LDA predicts that MoCl6 (space group P-31m) (at 1.5 GPa) has a lowest optical phonon at the zone centre (negative if imaginary) of 94.00 cm⁻¹.

r2SCAN gives TiW2 (space group I4/mmm) a volume of 15.9 Å³/atom.

HSE06 predicts that Cu2NiTa (space group P4mm) has an elastic constant C13 of 150.5 GPa, an elastic constant C33 of 178.5 GPa, an elastic constant C44 of 101.7 GPa, a Poisson's ratio (Hill average) of 0.382, a longitudinal speed of sound in a polycrystal of 4.348 km/s and a transverse speed of sound in a polycrystal of 1.898 km/s.

HSE06 gives VTi2Si3 (space group Amm2) a density of states within about 0.2 eV of the Fermi level of 0.327 states/eV per atom.